According to r2SCAN + one-dimensional multiphonon theory with HSE06 coupling, a C-for-N substitution in β-silicon nitride (3-coordinate N site, mean N–Si bond length 1.74 Å, spin-only moments 1 μB (charge 0) and 0 μB (charge -1), charge 0 in a higher-lying local minimum) (remark: from an extrapolated curve; other routes probably dominate; such values missed their lab check badly, and real capture can be far faster) has a direct multiphonon hole capture cross-section at room temperature, charge state -1 of 1.1e-14 cm².

At the r2SCAN+rVV10 level, a surface Ti atom (bonded to 8 Si, and to Cl of the adsorbate; 0.1 Å above the adsorbate-free surface's top heavy atom; one of 2 alike) beside intact adsorbed ZrCl4 on bare C54-TiSi2(001) (coverage 0.64 per nm²) (remark: the thin slab distorts; the surface is metastable, as it has a lower form; partly dissociated, with a bond stretched by over 18%) shows a d_min(Ti–Si) of 2.60 Å, a longest Ti–Si bond of 2.85 Å and a Ti(surface)-Cl(adsorbate) bond distance of 2.64 Å.

According to LAK on r2SCAN geometries, an O atom (bonded to 1 In, 1 Ga and 1 Zn at 1.86 to 2.12 Å) in amorphous In-Ga-Zn oxide (In:Ga:Zn = 2:1:1) (defect-free, quenched sample 7) (remark: such values missed their lab check; a learned potential made the glass) has a ¹⁷O quadrupole coupling constant (C_Q) of 3.12 MHz.

At the r2SCAN + Landauer transport level, Σ5 (210)[001] symmetric tilt grain boundary of Cu3Au-type Al₃Sc with substitutional Mn on Sc sites (areal solute density 0.89 atoms/nm²) (remark: this method missed its lab check on pure metals' clean boundaries; what a magnetic solute adds depends strongly on the functional; may not be converged) shows a spin-up resistance-area product of 3.68 fΩ m² and a specific resistance of the spin-down channel of 3.14 fΩ m².

At the LAK on r2SCAN geometries level, β-Ga2O3 (C2/m) with Zr on 2.5% of the Ga sites (9.5×10²⁰ cm⁻³) (periodic array of neutral dopants, site beside 6 O, at the undoped r2SCAN lattice, no spin-orbit coupling) (remark: the same calculation in HSE06 missed its lab check) shows an E_F relative to the VB edge of 4.323 eV, a blue shift of the absorption edge of 1.081 eV, a m*_opt (electrons) of 0.441 m0 and a Drude plasma frequency of 1.73 eV.

According to rev-vdW-DF2, W in place of one Ru atom in the top plane of the stepped Ru(10-15) surface has a height of W relative to the top atomic plane of the clean surface of -0.03 Å, a W offset from the lattice site of 0.05 Å, a shortest W–Ru distance of 2.49 Å, a Bader charge of the tungsten atom of 0.60 e and a max. host atom displacement of 0.04 Å.

At the RPBE on rescaled r2SCAN geometries level, an extra N atom in amorphous Ru50Ta50 (in one cell, at the most stable site, with nearby atoms Ta 2.04, Ta 2.06, Ru 2.09, Ta 2.09, Ta 2.17 Å away, without zero-point energy) (remark: not checked against measurements; a learned potential made the glass) shows a solution energy E_s per dissolved atom at the energetically preferred site, from N₂ gas of -1.49 eV.

According to harmonic transition-state theory on rev-vdW-DF2, the reaction acac* → CH3C(O)CC(CH3)O* + H* on Ru/Si-terminated CsCl-type RuSi(110) (acac: acetylacetonate) (remark: this method missed its lab check on barriers) has a log10(k_f/s⁻¹) at 200 °C of 8.5, a log10(k_f/s⁻¹) at 300 °C of 9.5, a log10(k_f/s⁻¹) at 400 °C of 10.1 and a log10 of the site-normalized backward rate constant in s⁻¹ at unit coverages, 300 °C of 7.4.

According to DFT-HSE06, a divacancy (V2) (v_C–v_C) in diamond (carbon) (charge 0, spin 1, about C2 symmetry, nucleus: C with 4 C at 1.54 to 1.56 Å, 4.4 Å from the atom with the most spin, mean of 2 alike) (remark: the ground state is unsure; may be spin-contaminated) has a ¹³C isotropic hyperfine parameter a_iso of -8.35 MHz, a ¹³C anisotropic hyperfine parameter b (A∥ = a + 2b) of -1.41 MHz, a spin density integrated over the atom's Voronoi cell of -0.023 electrons, a s-projected spin magnetization within the atom's PAW sphere of -0.003 electrons and a p contribution to the site's PAW-sphere spin magnetisation of -0.015 electrons.

According to ωB97M-V/SMD//B3LYP-D4, the aqueous cleavage of the Ta-N bond of TaO(OH)2-NHTaO(OH)2 (a cluster model of the oxidised surface of a nitride of Ta) by water (3 further explicit waters, in pure water, hydrolysis) (remark: this method missed its lab check; the metal has fewer neighbors than in many solids, so may react far more easily than its film; the metal may hold too few waters; ωB97M-V's barriers on metals are below measured ones; forms with a further bridge, which can be much lower, were left out) has a ΔG‡ at 25 °C (maximum rise in G from the reactants or any prior minimum) of 43.8 kJ/mol and a log10 of the per-bond transition state theory rate in s⁻¹ at 25 °C in pure H2O of 5.1.

At the LAK on r2SCAN geometries level, an O atom (bonded to 1 In and 2 Ga; 3.03 Å from the defect) at interstitial H (charge -1; as a hydroxyl; nearest metals Ga at 2.2 Å, Zn at 2.3 Å, Ga at 2.7 Å, Ga at 2.7 Å and In at 3.0 Å) in amorphous InGaZnO₄ (remark: such values missed their lab check; a learned potential made the glass; metals trap two of the electrons, and in HSE06 such forms are almost never as stable as charge +1) shows a ¹⁷O quadrupole coupling constant (C_Q) of 4.81 MHz.

According to DFT-PBEsol, pseudomorphic Al/Zr(0001) (remark: the same calculation in r2SCAN+rVV10 missed its lab check on wetting) has a layer 1 addition energy per atom, relative to the equilibrium bulk metal (negative: wets) of -0.44 eV, a ΔE per atom for adding monolayer 2 from unstrained bulk metal of 0.08 eV, a ΔE per atom for adding monolayer 3 from unstrained bulk metal of 0.03 eV, a difference in surface energy between the 1 ML-covered and clean substrate, film atoms referenced to the bulk metal of -0.80 J m-2, a monolayer binding energy per adatom, relative to atoms in vacuum, for the first ML (> 0 if bound) of 4.25 eV and an E_buried − E_overlayer per film atom, for the first monolayer under the top substrate layer of 0.09 eV.

At the r2SCAN+rVV10 level, aniline adsorbed on fluorinated bixbyite In2O3(111), with 3.4 bridging F per nm² (undissociated, 0.56 molecules/nm²) shows a total Bader charge summed over the adsorbate atoms, net of nuclear charge of 0.17 e and a shift in the local vacuum level above the surface upon adsorption of -0.55 eV.

According to RPBE//rev-vdW-DF2, the reaction Ir(acac)3* → Ir(acac)2* + acac* on Si-terminated IrSi(011) (axes b < a < c) (acac: acetylacetonate) (remark: DFT didn't follow the whole path; the reactant is unbound in this method, so this means little) has a forward barrier E_a,fwd, referenced to the adsorbed reactant of 1.48 eV.

At the DFT-HSE06 level, F_i in an m-ZrO₂(010) stack between TiN(001) electrodes with 5.5 O/nm² in excess (9.2×10¹³ defects/cm² in monoclinic ZrO₂, 10.8 Å from the electrode's outermost atomic layer at interface 1) (remark: one site in one model; only one void was searched; not checked against measurements) shows an E_f at the electrode's E_F (F₂ molecule reference) of -2.08 eV.

At the r2SCAN-D4//ωB97X-D3(BJ) level, the reaction RuI₂(CO)(g) → RuI₂(g) + CO(g) (remark: not checked against measurements) shows a D_0 of 1.97 eV.

At the CCSD(T)//ωB97X-D3(BJ) level, the gas-phase dissociative electron attachment e⁻ + IrOF2 → IrOF⁻ + F (remark: not checked against measurements; some of this molecule's thresholds have a large triples correction) shows a thermochemical threshold at 0 K of 0.60 eV.

At the r2SCAN on r2SCAN+rVV10 geometries level, an S atom (bonded to H and C, and to Al of the surface) of intact adsorbed EtSH on clean (0001) face of Al₂O₃ in the alpha phase (0.73 nm⁻² coverage) shows an initial-state Bader charge of S (no core hole) of -0.17 e, a Bader charge of S with the core hole (hole charge included) of -0.13 e and a screening electrons gained by the adsorbate with the core hole (Bader count, which overstates charge transfer) of 0.13.

According to r2SCAN + Landauer transport, O at the Σ11 (113)[11̄0] STGB in fcc Cu (interstitial occupancy, solute areal density of 1.18×10¹⁴ cm⁻²) (remark: this method missed its lab check on pure metals' clean boundaries; may not be converged) has a ΔRA relative to the clean boundary of 0.109 fΩ m², an ASR (area-specific resistance) of 0.174 fΩ m², a mean electron reflection probability of 16.5 % and a G/A (Landauer) of 0.9471 ×10¹⁵ S/m².

At the ωB97M(2)//PBE0-D3(BJ) level, the gas-phase reaction Mg(OiPr)2 + NH3 → Mg(NH2)(OiPr) + iPrOH (remark: not checked against measurements; the saddle lies below the separated products; the reactants first form a complex; the barrier from the reactants' complex may be much higher) shows a single-step enthalpy barrier at 298 K from separated reactants of -35.7 kJ/mol.

At the B2GP-PLYP-D3(BJ)//ωB97X-D3(BJ) level, the gas-phase dissociative electron attachment e⁻ + CNMe → NMe + C⁻ (parent molecule: methyl isocyanide) (remark: not checked against measurements) shows a thermochemical threshold at 0 K of 7.52 eV.

At the DFT-HSE06 level, an O vacancy near the interface of HfO2/SiO2 on Si(001) (1.6 Å into the amorphous HfO2 from interface 2, the first interface of SiO2 with HfO2, at a site bonded to 3 Hf) (remark: one site in one model; one charge is only metastable; the glass itself may hold the carrier; the defect moves or rebonds away from this site; this method missed its lab check) shows an E_t − E_v (0/-1), Si of 2.06 eV, an E_c − E(0/-1), Si of -0.94 eV, a thermodynamic charge-state transition energy (0/-1) measured from the valence band top of amorphous SiO₂ of 5.57 eV, an E_C − E_t (0/-1, a-SiO₂) of 1.91 eV, a thermodynamic charge-state transition energy (0/-1) measured from the valence band top of amorphous HfO₂ of 5.25 eV and an E_C − E_t (0/-1, a-HfO₂) of 0.30 eV.

At the transition-state theory on optB88-vdW//r2SCAN+rVV10 level, the reaction [C4H10O3P]H* + HfCp(NMe2)3 → [C4H10O3P]Hf(C5H5)(NMe2)2* + HNMe2 (HfCp(NMe2)3 = (cyclopentadienyl)tris(dimethylamido)hafnium) at a full inhibitor layer of butylphosphonic acid (bound by BuPO3H2 → PC4H10O3* + ½ H2; 5.4 per nm²), less one molecule per cell, on bare W(110) (1.48 nm² cell, gas at 10 Pa) (remark: not checked against measurements; a higher saddle may lie on the way; a product has no bond to the surface, and might desorb; an unconfirmed saddle; the reference layer relaxed to a lower form; with estimated vibrations) shows a log10 of the back-reaction rate constant in s⁻¹ at 250 °C of 6.7.

At the DFT (LDA) level, wurtzite AlN with 33.3% Gd on the cation sublattice (σ = 0, Al₃₂Gd₁₆N₄₈ SQS (one configuration), homogeneous P reversal, wurtzite → h-BN-like → inverted wurtzite) (remark: the same calculation in r2SCAN+rVV10 missed its lab check; real films switch at far lower fields) shows an intrinsic coercive field from max. dE/dP along the path, forward switching of 23.4 MV/cm and a theoretical intrinsic coercivity from the steepest slope of the polarization-reversal path, backward of 25.6 MV/cm.

According to scalar-relativistic r2SCAN, an isolated V⁰–Br⁰ atom pair (lowest electronic state found, head-on collision, vs. center-of-mass energy) (remark: not checked against measurements; r2SCAN's free V atom has a configuration that isn't the lowest in CCSD(T)) has a classical turning point at 1 eV of 1.748 Å, a classical turning point at 3 eV of 1.679 Å, a classical turning point at 10 eV of 1.525 Å, a classical turning point at 30 eV of 1.308 Å and a classical turning point at 100 eV of 1.035 Å.

According to DFT-HSE06, wurtzite ZnO with titanium substituted on 2.08% of cation sites and a compensating cation-vacancy concentration of 2.08% of cation sites (fully relaxed, single Zn₄₆TiO₄₈ SQS) (remark: not checked against measurements) has a static dielectric constant in the c-plane, strain-clamped of 8.38 and a c-axis static dielectric constant, strain-clamped of 9.55.

At the r2SCAN+rVV10 level, the etch step *Ga + *OH + HF(g) + HF(g) → *Ga-F + HF(g) + H2O(g) (HF turning OH into H2O, with a second HF as the proton's relay) on GaN(101̄0) facet whose top Ga atoms each carry one OH and whose top N atoms each carry one H (simulation cell of 0.99 nm²) (remark: the saddle covers only a later part of the step) shows a change in outward dipole moment per cell from the initial surface to the transition state of -0.20 e Å.

According to DFT-PBEsol, (Ta, N) co-substituted perovskite SrTiO₃ (1 Ta on Ti sites and 1 N on O sites per 8 formula units) (lowest-energy config. found, stress = 0, SG P1, pseudocubic a ≤ b ≤ c) (remark: not checked against measurements; the cell is polar, so this may be a frozen ferroelectric's response; omits the quantum motion that keeps real SrTiO3 non-polar; includes local shifts around the defects) has a polarization estimated from nominal ionic charges of 13.3 μC/cm².

At the rev-vdW-DF2 level, the reaction Rh(cod)* → Rh(cyclo[CH2CH2CHCHCH2CHCHCH])* + H* on Rh(211) (cod: 1,5-cyclooctadiene) (remark: this method missed its lab check) shows a forward barrier E_a,fwd, referenced to the adsorbed reactant of 0.53 eV.

According to scalar-relativistic PBE0, an isolated pair of neutral Fe and Te atoms (lowest electronic state found, head-on collision, by centre-of-mass energy) (remark: not checked against measurements) has a classical turning point at 1000 eV of 0.618 Å and a classical turning point at 3000 eV of 0.444 Å.

At the DFT-r2SCAN level, an In atom (bonded to 6 O; to 5 O without the defect; 2.60 Å from the defect) at interstitial H (charge -1; as a hydroxyl; nearest metals In at 2.5 Å, In at 2.6 Å, In at 2.8 Å, In at 2.8 Å and Zn at 3.4 Å) in In-Ga-Zn oxide (amorphous, 10:1:1 metal atomic ratio) (remark: such values missed their lab check, which had only other elements; a learned potential made the glass; it may ionize in a larger cell; metals trap two of the electrons, and in HSE06 such forms are almost never as stable as charge +1) shows a QCC C_Q for In-115 of -337 MHz and a quadrupole asymmetry parameter η of 0.44.

According to a collision-limit estimate on r2SCAN-D4//PBE0-D3(BJ), the gas-phase reaction Hf(NH2)4 → Hf(NH2)3 + NH2 (remark: not checked against measurements) has an upper bound on log10(k∞/s⁻¹) at 200 °C of -28.1, an upper bound on log10(k∞/s⁻¹) at 300 °C of -20.1 and an upper bound on log10(k∞/s⁻¹) at 400 °C of -14.5.